Simulation summary

HSE06-D3(BJ)//r²SCAN+rVV10 predicts that the reaction Ru(tmm)(CO)3 → Ru(tmm)(CO)2* + CO (Ru(tmm)(CO)3 = tricarbonyl(trimethylenemethane)ruthenium) on a-HfO$_2$ surface covered with fluorine at 6.7 atoms/nm² (1.19 nm² cell) (remark: not checked against measurements; one patch of a glass that a learned potential made; the slab has a lower form) has an energy of the adsorbed products relative to the separated reactants of 0.65 eV, a ΔE$_r$ for non-interacting reactants going to non-interacting products of 0.75 eV and a desorption energy E$_{des}$ of the gas-phase product of 0.10 eV. r²SCAN+rVV10 gives the reaction Hf(NMe2)4 → C8H23HfN4* + H* (by C-H scission; Hf(NMe2)4 = tetrakis(dimethylamido)hafnium) at a full inhibitor layer of phenol (bound by phenol → C6H5O* + ½ H2; 2.7 per nm²), less one molecule per cell, on clean W(110) (1.48 nm² cell) (remark: not checked against measurements; an unconfirmed saddle) an apparent barrier (transition state vs. separated reactants) of -0.46 eV and a ΔE$_{TS}$ = E$_{TS}$(with inhibitor) − E$_{TS}$(without inhibitor), best site on each surface of 3.16 eV. transition-state theory on optB88-vdW//r²SCAN+rVV10 gives HfCl4 adsorbed on a full inhibitor layer of benzoic acid (bound by PhCOOH → C7H5O2* + ½ H2; 5.4 per nm²), less one molecule per cell, on bare Cu(111) (1.48 nm² cell) (remark: not checked against measurements; with estimated vibrations) a base-10 logarithm of the rate constant for desorption of the intact molecule in s⁻¹ at 150 °C of 12.2. transition-state theory on rev-vdW-DF2//r²SCAN+rVV10 predicts that bis(ethylcyclopentadienyl)ruthenium adsorbed on a full inhibitor layer of FC6H4NH2 (bound by FC6H4NH2 → C6H5NF* + ½ H2; 2.5 per nm²), less one molecule per cell, on clean Ru(0001) (1.57 nm² cell, gas at 10 Pa) (remark: not checked against measurements; with estimated vibrations) has a log10 of the equilibrium fractional coverage by the intact molecule at 250 °C, ignoring reactions of -6.8. transition-state theory on optB88-vdW//r²SCAN+rVV10 predicts that tris(cyclopentadienyl)lanthanum adsorbed on a full inhibitor layer of aniline (bound by aniline → C6H6N* + ½ H2; 4.5 per nm²), less one molecule per cell, on clean TiN(100) (1.78 nm² cell, gas at 10 Pa) (remark: not checked against measurements; with estimated vibrations) has a log10 of the equilibrium fractional coverage by the intact molecule at 250 °C, ignoring reactions of -2.9. ωB97M-V//r²SCAN+rVV10 gives H2 adsorbed on methylated amorphous SiO2 (a model of SiOCH), with 2.8 Si-CH3 and 1.4 OH per nm², carrying the product of O-H* + Mo(cht)(CO)3 → O-Mo(CO)3(cht·H)* (1.45 nm² cell) (remark: not checked against measurements; one patch of a glass that a learned potential made; the precursor's own reaction is doubtful; the slab may have a lower form) an adsorption energy for molecular (undissociated) adsorption, negative if favorable of -0.08 eV. r²SCAN+rVV10 gives the reaction [C6H6N]* + Si(OH)(OtBu)3 → OH* + [C6H6N]Si(OtBu)3* (Si(OH)(OtBu)3 = tris(tert-butoxy)(hydroxy)silane) at a full inhibitor layer of aniline (bound by aniline → C6H6N* + ½ H2; 2.6 per nm²), less one molecule per cell, on clean Mo(110) (1.54 nm² cell) an atoms-in-molecules (AIM) charge of the reacting Mo atom at the transition state of 0.31 e, an atoms-in-molecules (AIM) charge of the reacting N atom at the transition state of -1.41 e, an atoms-in-molecules (AIM) charge of the reacting Si atom at the transition state of 3.29 e and an atoms-in-molecules (AIM) charge of the reacting O atom at the transition state of -1.28 e.